{"formula": "BeCd3N2O", "sg": "No. 123", "xc": "AM05", "density of states within about 0.2 eV of the Fermi level [states/eV per atom]": 0.095}